Calculated properties

Task: estimate the DFT-LDA result for Cu2Zn3Ca in Cmmm.
Answer: density of states within about 0.4 eV of the Fermi level 0.395 states/eV per atom

Q: What does DFT (PBE) give for TiVGe2Si2 in F222?
A: The density of states within about 0.2 eV of the Fermi level is 0.366 states/eV per atom.

Task: estimate the r2SCAN meta-GGA result for a neutral vacant chlorine site (site 2 of 3) in ordered MgCl1.5Br0.5 in P3m1 (24-atom supercell).
Answer: net spin moment of the cell 1 μB and largest spin moment on one atom 0.035 μB

Task: estimate the DFT-LDA result for the (11-20) surface plane of Cd2MgSeTe2 in P3m1 (slab thickness = 8.9 Å).
Answer: calculated smallest direct gap 1.597 eV

Task: estimate the DFT (PBE) result for the (11-20) surface plane of ScY in P-6m2 (slab thickness = 6.9 Å) (remark: doubtful: it includes the strain energy of another functional's geometry).
Answer: surface energy 1.16 J/m2

Q: What does r2SCAN meta-GGA give for a chlorine atom occupying an oxygen lattice site (site 3 of 4) in Ir3CaSrO8 in R3m (1 in every 16 substituted)?
A: The density of states within about 0.4 eV of the Fermi level is 0.413 states/eV per atom.

Q: What does rev-vdW-DF2 give for an antimony atom occupying a sulfur lattice site (next to 3 W) in WTaS4 in P-6m2 (6.25% Sb doping)?
A: The density of states within about 0.4 eV of the Fermi level is 0.520 states/eV per atom.

Q: What does DFT (PBE) give for the (010) surface plane of MgAuCa6 in C2/m (slab thickness = 8.7 Å)?
A: The mean distance to the nearest neighbour is 3.136 Å, the distance between the film's outermost nuclei is 6.534 Å and the shortest distance between two atoms is 2.992 Å.

Q: What does DFT (PBEsol) give for a tungsten atom occupying a tantalum lattice site (site 2 of 2) in Ta2ZrCaO8 in C2 (1 in every 4 substituted)?
A: The net spin moment of the cell is 1 μB and the largest spin moment on one atom is 0.673 μB.

Task: estimate the PBE+D3(BJ) result for a phosphorus atom occupying an oxygen lattice site (next to 3 Sn) in SnHfO4 in P-3m1 (1 in every 16 substituted).
Answer: net spin moment of the cell 1 μB and largest spin moment on one atom 0.282 μB

Q: What does DFT (PBEsol) give for HgS in P6_3mc?
A: The lattice constant a is 4.161 Å, the lattice constant c is 20.37 Å, the density is 7.587 g/cm³, the mean distance to the nearest neighbour is 2.546 Å and the shortest distance between two atoms is 2.546 Å.
Experimentally, HgS (phase not stated) has a density of 7.73 g/cm³.

Q: What does r2SCAN meta-GGA give for the (110) surface plane of CsCl-type ZnTm (slab thickness = 4.9 Å)?
A: The magnetic moment is 0.62 μB/atom.